crystal & case & theory & remark & lg(r_net / s⁻¹) per site, competing pathways excluded, T = 150 °C & lg(r_net / s⁻¹) per site, competing pathways excluded, T = 250 °C & lg(r_net / s⁻¹) per site, competing pathways excluded, T = 350 °C \\
\hline
clean (100) surface of TiN & reaction GaMe3 → GaMe2* + Me* (GaMe3 = trimethylgallium) at a full inhibitor layer of aniline (bound by aniline → C6H6N* + ½ H2; 4.5 per nm²), less one molecule per cell,, lateral cell area 1.78 nm², under 10 Pa of gas & transition-state theory on rev-vdW-DF2//r2SCAN+rVV10 & not checked against measurements; from a constrained structure, not a true saddle; the product can fall back, so it assumes a further step that takes 1 s; with estimated vibrations & -12.8 & -13.2 & -13.5 \\